When the etch step (*Si)2(*SiF)SnF + HF(g) → (*Si)(*SiF)SnF2 + *SiH (HF breaking the Sn-Si back bond; Sn in place of the reacting Si atom) on Si(100)-(2×1), with one F on each dimer atom (1.18 nm² cell) is calculated with r²SCAN+rVV10 (remark: not checked against measurements), the adsorption energy E_ads before reaction (negative = exothermic) is -0.67 eV and the energy of reaction (infinitely separated reactants to product) is 0.00 eV.